DFT results

CoAgPO4 in I-4, No. 82; r²SCAN+U; C16 0.0 GPa
CsGdCu2P2 in P-3m1; r2SCAN; volume per atom 22.1 Å³/atom